Calculated properties

Task: estimate the PBEsol result for Ag2Zn2TeO6 (C2/m) (remark: without LO-TO splitting).
Answer: maximum zone-center phonon frequency (no LO-TO splitting) 642 cm⁻¹

Q: What does PET-OMAD-S (machine-learned potential) give for MgHg3S2Te2 (R3m) (remark: without LO-TO splitting)?
A: The maximum zone-center phonon frequency (no LO-TO splitting) is 335 cm⁻¹.

Q: What does PBEsol give for TiNb2Mn3 (P4/mmm) (remark: without LO-TO splitting)?
A: The maximum zone-center phonon frequency (no LO-TO splitting) is 329 cm⁻¹.

Task: estimate the HSE06 result for Ag3CuCl4 (I-42m) (+2.4% biaxial strain in the (100) plane) (remark: without LO-TO splitting).
Answer: maximum zone-center phonon frequency (no LO-TO splitting) 212 cm⁻¹

Task: estimate the PBEsol result for CdSc2ZrO (P4/mmm) (remark: without LO-TO splitting).
Answer: maximum zone-center phonon frequency (no LO-TO splitting) 502 cm⁻¹

Task: estimate the PBEsol result for BaRh2O6 (P-31m) (on the lattice of CaRh2O6) (remark: without LO-TO splitting).
Answer: maximum zone-center phonon frequency (no LO-TO splitting) 705 cm⁻¹

Q: What does PET-MAD-S 1.6 (machine-learned potential) give for CuPdAg4 (C2/m) (remark: without LO-TO splitting)?
A: The maximum zone-center phonon frequency (no LO-TO splitting) is 193 cm⁻¹.

Task: estimate the PBEsol result for CsBaCl3 (P4/mbm) (remark: without LO-TO splitting).
Answer: maximum zone-center phonon frequency (no LO-TO splitting) 218 cm⁻¹

Task: estimate the HISS result for ZrMoZn6 (P4/mmm) (remark: without LO-TO splitting).
Answer: maximum zone-center phonon frequency (no LO-TO splitting) 227 cm⁻¹

Q: What does PBEsol give for Heusler FeCo2Ga (-1.5% axial strain in the [111] direction) (remark: without LO-TO splitting)?
A: The maximum zone-center phonon frequency (no LO-TO splitting) is 283 cm⁻¹.

Q: What does PBEsol give for BeZn3O4 (I-42m) (under an applied pressure of 5 GPa) (remark: without LO-TO splitting)?
A: The maximum zone-center phonon frequency (no LO-TO splitting) is 709 cm⁻¹.

Task: estimate the HSE06 result for HfNb2N (P4/nmm) (remark: without LO-TO splitting).
Answer: maximum zone-center phonon frequency (no LO-TO splitting) 564 cm⁻¹

Q: What does PBEsol give for La2Ti2O7 (C2/m) (remark: without LO-TO splitting)?
A: The maximum zone-center phonon frequency (no LO-TO splitting) is 835 cm⁻¹.

Task: estimate the PBEsol result for Pt2ZnCu5 (I4/mmm) (remark: without LO-TO splitting).
Answer: maximum zone-center phonon frequency (no LO-TO splitting) 252 cm⁻¹

Task: estimate the PET-OMat-S (machine-learned potential) result for RuPdNi2 (P4/mmm) (remark: without LO-TO splitting).
Answer: maximum zone-center phonon frequency (no LO-TO splitting) 238 cm⁻¹

Task: estimate the PBEsol result for Na2In2SiGe3O12 (P1) (remark: without LO-TO splitting).
Answer: maximum zone-center phonon frequency (no LO-TO splitting) 969 cm⁻¹